| Crystal | Space group | Case | Method | Remark | Result |
|---|---|---|---|---|---|
| HfTiCl8 | P2, no. 3 | vanadium at the Ti position, 1 in 4 | DFT (LDA) | - | total spin moment m_s of the cell 1 μB; largest atomic spin magnetic moment 1.035 μB |
| Mo2SeTe3 | P3m1, no. 156 | neutral Mo vacancy (VMo) (next to 3 Se and 3 Te), 24-atom cell | rev-vdW-DF2 | doubtful: the moment doesn't fit the electron count, so bands are partly filled on this k-mesh | total spin moment m_s of the cell 1.311 μB; largest atomic spin magnetic moment 0.193 μB |
| wurtzite AlAs | - | neutral Al vacancy (VAl), 36-atom cell | DFT-PBE | doubtful | total spin moment m_s of the cell 0.002 μB; largest atomic spin magnetic moment 0.000 μB |
| β-AlF3 | - | Sn at the Al position (SnAl) (site 1 of 2), 1 in 6 | PW91 | - | total spin moment m_s of the cell 0.999 μB; largest atomic spin magnetic moment 0.365 μB |
| ilmenite-type ZnGeO3 | R-3, no. 148 | neutral Ge vacancy (VGe), 40-atom cell | DFT-PBEsol | - | total spin moment m_s of the cell 4 μB; largest atomic spin magnetic moment 0.395 μB |
| Cd4S3Se | Pmm2 | neutral Cd vacancy (next to 4 S), 32-atom cell | DFT-r2SCAN | doubtful: the moment doesn't fit the electron count, so bands are partly filled on this k-mesh | total spin moment m_s of the cell 0.889 μB; largest atomic spin magnetic moment 0.144 μB |
| MgZnW2O8 | P2, no. 3 | Ta at the W position (TaW) (site 2 of 2), 1 in 4 | DFT-PBE | - | total spin moment m_s of the cell 1 μB; largest atomic spin magnetic moment 0.108 μB |
| Cs4HfZrI12 | R-3m, no. 166 | neutral I vacancy (VI) (next to 1 Zr), 36-atom cell | DFT-PBEsol | doubtful | total spin moment m_s of the cell 1 μB |
| KNaTaNbO6 | F-43m, no. 216 | Mo at the Nb position (MoNb), 1 in 4 | DFT-PBEsol | doubtful | total spin moment m_s of the cell 0.051 μB; largest atomic spin magnetic moment 0.035 μB |
| SnSi3O8 | Cmmm, no. 65 | Ag at the Si position (AgSi) (site 2 of 2), 1 in 6 | DFT (LDA) | doubtful | total spin moment m_s of the cell 0.500 μB; largest atomic spin magnetic moment 0.167 μB |
| Sr3As2O8 | R-3m, no. 166 | Ge at the As position (GeAs), 1 in 4 | DFT-r2SCAN | - | total spin moment m_s of the cell 1 μB; largest atomic spin magnetic moment 0.218 μB |
| ZrTiS4 | Pmmn, no. 59 | vanadium at the Ti position, 1 in 4 | HSEsol | - | total spin moment m_s of the cell 1 μB; largest atomic spin magnetic moment 1.007 μB |
| GaIn3N4 | P3m1, no. 156 | C at the N position (CN) (site 3 of 4), 25% C | DFT-r2SCAN | doubtful | total spin moment m_s of the cell 0.268 μB; largest atomic spin magnetic moment 0.130 μB |
| TiSiC2 | R3m, no. 160 | neutral Ti vacancy (VTi), 28-atom cell | DFT-r2SCAN | doubtful | total spin moment m_s of the cell 2 μB |
| antifluorite Li2S | - | neutral H in an interstitial position (H_i), 48-atom cell | DFT-r2SCAN | - | total spin moment m_s of the cell 1 μB |
| WMoTe4 | P-6m2, no. 187 | neutral H in an interstitial position (H_i), 24-atom cell | PBE+D3(BJ) | doubtful | total spin moment m_s of the cell 0.131 μB; largest atomic spin magnetic moment 0.032 μB |